DFT results

r²SCAN run on ordered Mg0.5Zn0.5Pt (P4/mmm, tetragonal) finished: volume-normalized absorption cross section of a small nanosphere in water (400–700 nm) = 19 μm²/μm³, volume-normalized absorption cross section of a small nanosphere in water (700–1350 nm) = 5.5 μm²/μm³
r²SCAN run on SrAg2GaSn (I4mm) finished: volume-normalized absorption cross section of a small nanosphere in water (400–700 nm) = 22 μm²/μm³, volume-normalized absorption cross section of a small nanosphere in water (700–1350 nm) = 7.5 μm²/μm³
r²SCAN run on TiCrIrAl intermetallic (F-43m, cubic) finished: volume-normalized absorption cross section of a small nanosphere in water (400–700 nm) = 8.8 μm²/μm³, volume-normalized absorption cross section of a small nanosphere in water (700–1350 nm) = 1.9 μm²/μm³
r²SCAN run on Mg2Zn2In (Cmmm) finished: volume-normalized absorption cross section of a small nanosphere in water (400–700 nm) = 7.2 μm²/μm³, volume-normalized absorption cross section of a small nanosphere in water (700–1350 nm) = 2.1 μm²/μm³
r²SCAN run on Ba2CuZn6Ga intermetallic (R-3m, rhombohedral) finished: volume-normalized absorption cross section of a small nanosphere in water (400–700 nm) = 17 μm²/μm³, volume-normalized absorption cross section of a small nanosphere in water (700–1350 nm) = 4.8 μm²/μm³
r²SCAN run on ordered W0.25Mo0.75B (Imm2, orthorhombic) finished: volume-normalized absorption cross section of a small nanosphere in water (400–700 nm) = 14 μm²/μm³, volume-normalized absorption cross section of a small nanosphere in water (700–1350 nm) = 3.6 μm²/μm³
r²SCAN run on LaMg2Al10 intermetallic (Fmmm, orthorhombic) finished: volume-normalized absorption cross section of a small nanosphere in water (400–700 nm) = 6.5 μm²/μm³, volume-normalized absorption cross section of a small nanosphere in water (700–1350 nm) = 1.5 μm²/μm³
r²SCAN run on LaIr3 intermetallic (R-3m, rhombohedral) finished: volume-normalized absorption cross section of a small nanosphere in water (400–700 nm) = 11 μm²/μm³, volume-normalized absorption cross section of a small nanosphere in water (700–1350 nm) = 3.2 μm²/μm³
r²SCAN run on Nb2WCr intermetallic (P4/mmm, tetragonal) finished: volume-normalized absorption cross section of a small nanosphere in water (400–700 nm) = 11 μm²/μm³, volume-normalized absorption cross section of a small nanosphere in water (700–1350 nm) = 4.3 μm²/μm³
r²SCAN run on LaAgAuGe2 (I-4m2) finished: volume-normalized absorption cross section of a small nanosphere in water (400–700 nm) = 15 μm²/μm³, volume-normalized absorption cross section of a small nanosphere in water (700–1350 nm) = 7.0 μm²/μm³
r²SCAN run on ordered PdGa0.25Al0.75 (R-3m, rhombohedral) finished: volume-normalized absorption cross section of a small nanosphere in water (400–700 nm) = 34 μm²/μm³, volume-normalized absorption cross section of a small nanosphere in water (700–1350 nm) = 1.1 μm²/μm³
r²SCAN run on titanium vanadium sulfide (TiVS2) (Pmma, orthorhombic) finished: volume-normalized absorption cross section of a small nanosphere in water (400–700 nm) = 18 μm²/μm³, volume-normalized absorption cross section of a small nanosphere in water (700–1350 nm) = 6.9 μm²/μm³